With r²SCAN, we obtain for Fe2WAl (space group Fm-3m) a reflectance dip wavelength of 510 nm and a reflectivity at the dip wavelength of 52 %.
With r²SCAN+rVV10, we obtain for Ca<sub>4</sub>Rh<sub>2</sub>CuZn (space group P-6m2, hexagonal) a reflectance dip wavelength of 480 nm and a reflectivity at the dip wavelength of 47 %.
With r²SCAN, we obtain for ScNb3Ru4 (space group Pmmm) a reflectance dip wavelength of 750 nm and a reflectivity at the dip wavelength of 52 %.
With r²SCAN, we obtain for Ti<sub>5</sub>Ir<sub>6</sub>In (space group Cmmm, orthorhombic) a reflectance dip wavelength of 690 nm and a reflectivity at the dip wavelength of 53 %.